Crystal	Space group	Theory	Result
Nb4B2SnS	P-6m2	DFT (PBEsol)	density of states within about 0.2 eV of the Fermi level 0.404 states/eV per atom; shear modulus (Hill average) 107.2 GPa; Young's modulus (Hill average) 268.5 GPa; elastic constant C11 295.4 GPa; elastic constant C12 93.67 GPa; elastic constant C13 140.9 GPa
Ca4PdAu2Ag	R-3m	optPBE-vdW	density of states within about 0.2 eV of the Fermi level 0.645 states/eV per atom